Calculated properties

compound & case & theory & remark & net W deposition per ALD cycle at 100 °C [atoms/nm²] & net W deposition per ALD cycle at 200 °C [atoms/nm²] & net W deposition per ALD cycle at 300 °C [atoms/nm²] \\
\hline
thermal ALD of W on W(110) from W((CH3)3CN)2(N(CH3)2)2, then chd & doses: 10 Pa for 2 s then 100 Pa for 10 s, with 5 s purges, chd: 1,3-cyclohexadiene & a mean-field microkinetic model on r2SCAN+rVV10//rev-vdW-DF2 (worse than guessing on published processes) & this model missed its lab check; the model has no sink for the precursor's carbon, so any that stays limits growth; no growth of W, with solid C favoured; that may be false, as this functional puts deposition too far uphill & 0.00 & 0.00 & 0.00 \\